Computed values

trigonal Cu4Sr3As4 (space group P-3m1), neutral Cu vacancy defect (Vac(Cu)) (3-fold site), supercell size: 33 atoms, reference: pure elements by SevenNet-0 (machine-learned potential) -> defect formation energy 0.42 eV